| Formula | Space group | Case | observed | Theory | Remark | Result |
|---|---|---|---|---|---|---|
| CoFe | R-3m, no. 166 | - | CoFe (CsCl type (B2), Pm-3m): saturation moment per atom 2.35 μB (atomically ordered) | LDA | - | total magnetic moment per atom 2.11 μ_B/atom |
| Al₂LaO₆Y | R32, no. 155 | - | - | PBE | - | lowest zone-center optical phonon frequency (negative if imaginary) -83.99 cm⁻¹ |
| BaSrTiZrO6 | F-43m | - | - | HSE06 | - | calculated minimum direct band gap 3.935 eV |
| ordered Zr₀.₅Ti₀.₅O₂ | P2₁/m, no. 11 | - | - | PBE | - | hole effective mass (harmonic mean over directions) 2.064 m_e |
| PW | Fm-3m, no. 225 | 2.5 GPa | - | r2SCAN | - | DOS within ~0.2 eV of E_F 1.038 states/eV per atom |
| BiS₂ | Pa-3, no. 205 | - | - | LDA | doubtful: it includes the strain energy of another functional's geometry | enthalpy of formation -0.11 eV atom⁻¹ |
| HPZn₂ | P-6m2, no. 187 | - | - | r2SCAN | - | mass per unit volume 4.221 g/cm^3; average nearest-neighbour interatomic distance 2.302 Å; lattice parameter a 3.987 Å; cell parameter along the c axis 4.650 Å; average of the 5 shortest interatomic distances from the H site 2.311 Å |
| O₆ScSr₂Ta | P4/mmm, no. 123 | - | - | PET-OMAD-S (machine-learned potential) | - | stiffness matrix element C44 62.01 GPa |
| TaNbP2 | Pc | -1.5% biaxial strain in the (001) plane | - | PBEsol | - | total energy per atom referenced to zero strain 9.353 meV/atom; avg. in-plane stress (+ = tension) -6.187 GPa |
| Y2GeSiO7 | Cm | -0.5% biaxial strain in the (010) plane | - | PBE | - | lattice parameter a 6.949 Å; cell parameter along the b axis 9.201 Å; cell parameter along the c axis 4.868 Å; mass per unit volume 4.263 g/cm^3; average nearest-neighbour interatomic distance 1.794 Å; minimum distance from Ge to its nearest neighbors 1.752 Å |
| ordered Sn₀.₅Ge₀.₅Se | Pmc2₁, no. 26 | - | - | GW (G0W0 from PBEsol) | - | calculated bandgap energy 0.84 eV |
| cristobalite-type BO₄P | I-4, no. 82 | - | - | r2SCAN | - | isotropic shear modulus μ (Hill approximation) 65.79 GPa; E_VRH 147.1 GPa; stiffness matrix element C11 159.1 GPa; stiffness matrix element C12 -38.87 GPa; stiffness matrix element C13 50.74 GPa |
| AsGaInP | P-4m2, no. 115 | - | - | HSE06 | - | calculated bandgap energy 1.00 eV |
| WSnO4 | Cmmm | - | - | PET-OMAD-S (machine-learned potential) | - | isotropic shear modulus μ (Hill approximation) 99.69 GPa; E_VRH 254.1 GPa; Poisson's ratio (Voigt–Reuss–Hill average) 0.274; longitudinal sound speed in the polycrystalline material 6.134 km s⁻¹; transverse wave speed c_T in a polycrystalline solid 3.421 km s⁻¹; Debye temperature Θ_D from the average sound velocity 496.6 K |
| CrMo₃N₄ | C2/m, no. 12 | under uniaxial strain of +1.5% in the [0001] direction | - | r2SCAN+rVV10 | - | DOS within ~0.4 eV of E_F 0.425 states/eV per atom; largest atomic spin magnetic moment 2.025 μB |
| O₆PbSrTi₂ | P4/mmm, no. 123 | +2% biaxial (001) strain at constant perpendicular cell length | - | PBE | doubtful | hole effective mass (harmonic mean over directions) 1.732 m_e |
| NbP | I4₁md, no. 109 | -1.5% biaxial strain parallel to (110) | - | SevenNet-0 (machine-learned potential) | - | lowest zone-center optical phonon frequency (negative if imaginary) 130.6 cm⁻¹ |
| wurtzite AlAs | - | using the GaAs cell parameters | unstrained AlAs (phase not stated): smallest direct gap 3.05 eV (4 K) | PBE | - | calculated minimum direct band gap 1.652 eV |
| GeNi | P6₃/mmc, no. 194 | - | - | LAK | - | DOS within ~0.2 eV of E_F 0.448 states/eV per atom; average v_F 7.471 10⁵ m/s |
| AsBr₃Mg₂Pb | P4/mmm, no. 123 | - | - | LDA | - | mass per unit volume 5.166 g/cm^3; average nearest-neighbour interatomic distance 2.828 Å; lattice parameter a 5.656 Å; cell parameter along the c axis 5.732 Å; average of the 6 shortest interatomic distances from the As site 2.841 Å |
| AlAsGa₂P₂ | P3m1, no. 156 | using the In₂AlP₂As cell parameters | - | PBE | - | isotropic shear modulus μ (Hill approximation) 37.26 GPa; E_VRH 80.85 GPa; stiffness matrix element C11 86.50 GPa; stiffness matrix element C12 8.99 GPa; stiffness matrix element C13 3.37 GPa |
| Bi3SbTe6 | - | sheet, -1.5% biaxial strain in its plane | - | PBEsol | - | hole effective mass (harmonic mean over directions) 0.334 m_e; total energy per atom referenced to zero strain 3.636 meV/atom; mean in-plane stress (σ_xx + σ_yy)/2 (negative in compression) -1.152 N/m |
| AgCoNi | P3m1, no. 156 | uniaxial [0001] strain of -2.25%, laterally clamped | - | rev-vdW-DF2 | doubtful | total magnetic moment per atom 0.00 μ_B/atom |
| AlAsInSb | R3m, no. 160 | 0.5 GPa | - | PBE | - | lattice parameter a 4.369 Å; cell parameter along the c axis 21.30 Å; mass per unit volume 4.789 g/cm^3; average nearest-neighbour interatomic distance 2.574 Å; minimum distance from Al to its nearest neighbors 2.473 Å; maximum distance from Al to its first-shell neighbors 2.676 Å |